Simulation summary

Calculations on monoclinic C10H2I2O2S2 (space group P21/c, no. 14) with optB88-vdW yield a theoretical band gap of 1.00 eV.